First-principles data

1. NbIr3 on ZnSe(001): r²SCAN with HSE06 band edges (remark: this method failed its lab check) n-type Schottky barrier 1.72 eV, p-type Schottky barrier 0.57 eV